DFT results

Within ωB97M-V/SMD//B3LYP-D4, the intermediate in the aqueous cleavage of the Si-C bond of Si(OH)F2-CH3 (a cluster model of a low-k organosilicate) by HF with H3O⁺ (3 further explicit waters, etchant at 1 mol/L, its parts already together, associative path; at this point: adduct) is found to have a Si-C Wiberg bond order (bond to the leaving group) of 0.79, an intrinsic atomic orbital charge on the central Si of 1.92 e and an intrinsic atomic orbital charge on the leaving C of -0.94 e.
Within ωB97M-V/SMD//B3LYP-D4, the second transition state in the aqueous cleavage of the Si-C bond of SiF3-CH2SiH3 (a cluster model of SiC or SiCO) by F⁻ with NH4⁺ (3 further explicit waters, etchant at 1 mol/L, its parts already together, associative path; at this point: Si-C breaks and H transfer) is found to have a Si-C Wiberg bond order (bond to the leaving group) of 0.36, an intrinsic atomic orbital charge on the central Si of 1.97 e and an intrinsic atomic orbital charge on the leaving C of -1.10 e.
Within ωB97M-V/SMD//B3LYP-D4, the second transition state in the aqueous cleavage of the Si-C bond of SiF3-CH2Si(OH)3 (a cluster model of SiC or SiCO) by OH⁻ (3 further explicit waters, etchant at 1 mol/L, associative path; at this point: Si-C breaks and H transfer) is found to have a Si-C Wiberg bond order (bond to the leaving group) of 0.36, an intrinsic atomic orbital charge on the central Si of 1.94 e and an intrinsic atomic orbital charge on the leaving C of -1.17 e.
the intermediate in the aqueous cleavage of the Si-C bond of Si(OH)3-CH3 (a cluster model of a low-k organosilicate) by HF (6 further explicit waters, etchant at 1 mol/L, associative path; at this point: adduct) was studied in ωB97M-V/SMD//B3LYP-D4, where its Si-C Wiberg bond order (bond to the leaving group) equals 0.79, its intrinsic atomic orbital charge on the central Si equals 1.83 e, its intrinsic atomic orbital charge on the leaving C equals -0.93 e and its Si-F Wiberg bond order (new bond) equals 0.51.